Simulation summary

radium platinum scandium oxide Ra2PtScO6 [No. 225]
functional: r²SCAN
size of the spin moment per platinum atom with spin-orbit interaction included: 0.16 μB
total spin magnetization with SOC: 0.53 μB per formula unit